Ti(CH3)I3 on the Al-terminated (110) surface of Al3Ti by rev-vdW-DF2 => max. Ti-I bond length (adsorbate) 2.89 Å